Hf2NiP [P21/m, #11] by r2SCAN (remark: −2.34 eV and −2.74 eV on other faces) -> O adsorption energy (r2SCAN) -2.57 eV
BiCu3Se4 [I-42m], (102) surface by r2SCAN -> E_surf 0.3 J m-2
TaVMo(100) surface [Imma, #74] by r2SCAN -> E_surf 3.3 J m-2
Fe8Co2Ge [C2/m] by r2SCAN -> formation energy per atom -0.1 eV/atom
GdCoGa2 [Cmmm, #65] by r2SCAN -> net magnetic moment μ 0.0 μ_B/atom
ordered K0.5Li0.5F [P4/nmm, #129] by HSE06 -> calculated band gap 8.9 eV
ordered K0.5Li0.5FeSi2O6 [C2, #5] by the RPA on the spins' coupling (on r²SCAN+U's orbitals) -> RPA ferromagnetic stabilization energy -7 meV per magnetic atom
B4C [Cm, #8] by r²SCAN+rVV10 -> formation energy per atom -0.1 eV/atom [experiment: B4C (R-3m): formation enthalpy -71.55 kJ/mol (298 K)]
Fe3Pd4Cu [P4/mmm, #123] by r2SCAN -> largest atom-resolved magnetic moment 3.31 μ_B, Js 1.15 T, absolute DOS spin polarization at EF 58 %, energy change from FM to the most stable non-FM ordering 4.6 meV per magnetic atom
SrPbTi2O6 [Amm2], (100) surface by r²SCAN+U -> E_surf 1.0 J m-2
Sr2Fe2Si2C [C2/m, #12] by r2SCAN -> formation energy per atom -0.2 eV/atom
β-TeI(100) surface by r²SCAN+rVV10 -> E_surf 0.2 J m-2
LiCaP(112) surface [Pnma, #62] by r2SCAN -> E_surf 1.0 J m-2
BaCdS2(001) surface [Pnma, #62] by r²SCAN+rVV10 -> E_surf 0.7 J m-2
TiCoSi [Pnma, #62] by r²SCAN+DMFT at 600 K with a fixed double counting, paramagnetic -> DMFT spectral gap in the paramagnetic state 0.0 eV, effective mass enhancement from dynamical mean-field theory 1.20, Sommerfeld constant per formula unit calculated within DMFT 7.6 mJ/(mol K²), max. local √⟨m_z²⟩ (DMFT) 1.59 μ_B, maximum single-axis long-lived local moment of the paramagnetic phase from DMFT 0.10 μ_B
ThNi5P2 [Immm, #71] by r2SCAN -> cell volume per atom 13 Å^3/atom
La2Pd2O5(201) surface [P42/m, #84] by r²SCAN+rVV10 -> E_surf 1.4 J m-2
CuAl2-type FeSn2(312) surface by r2SCAN -> E_surf 0.9 J m-2
LiBeN(100) surface [P21/c, #14] by r2SCAN -> ionization potential 3.6 eV
FeCoSi [Pnma, #62], double counting: fixed, bands: pbesol, kelvin: 600 by PBEsol+DMFT at 600 K with a fixed double counting, paramagnetic -> DMFT spectral gap in the paramagnetic state 0.0 eV, effective mass enhancement from dynamical mean-field theory 1.71, Sommerfeld constant per formula unit calculated within DMFT 17.7 mJ/(mol K²), maximum single-axis long-lived local moment of the paramagnetic phase from DMFT 0.67 μ_B, max. local √⟨m_z²⟩ (DMFT) 1.81 μ_B
ordered Ba0.75Sr0.25I2 [I4/mmm, #139] by r2SCAN -> formation energy per atom -2.0 eV/atom
delta-Y2S3 [P21/m, #11] by r²SCAN+rVV10 -> formation energy per atom -2.4 eV/atom [experiment: formation enthalpy -1180 kJ/mol (298 K)]
ThCN [C2/m, #12] by derived from the RPA on the volume (on r²SCAN's orbitals) -> RPA partial density of Th 7.61 g/cc
RbSbO2 [C2/c] by r2SCAN -> calculated band gap 2.6 eV
CuFeO3 [R-3] by r²SCAN+U -> largest atom-resolved magnetic moment 3.82 μ_B, Js 0.72 T, energy change from FM to the most stable non-FM ordering -259 meV per magnetic atom
CaGdO2 [R-3m, #166] by r2SCAN -> largest atom-resolved magnetic moment 6.95 μ_B, Js 0.00 T, absolute DOS spin polarization at EF 0.00 %, energy change from FM to the most stable non-FM ordering -25 meV per magnetic atom
Fe3Co5 [Cmmm, #65] by OFR2 -> calculated band gap 0.0 eV
CoPd [P4/mmm] by r2SCAN -> cell volume per atom 13 Å^3/atom
Fe4CoAl [P3m1, #156] by r2SCAN -> net magnetic moment μ 2.0 μ_B/atom
ordered SnTe0.5Se0.5 [R-3m, #166] by HSE06 (remark: without spin-orbit coupling) -> calculated band gap 0.0 eV
beta-K2SO4-type Ba2SiO4 by diffusion Monte Carlo on cohesion (with LDA's fixed nodes) -> cohesive energy E_coh from diffusion quantum Monte Carlo 6.05 eV/atom
BaZr(BO3)2 [R-3, #148] by r²SCAN+rVV10 -> shear modulus G 42 GPa, tensile modulus 112 GPa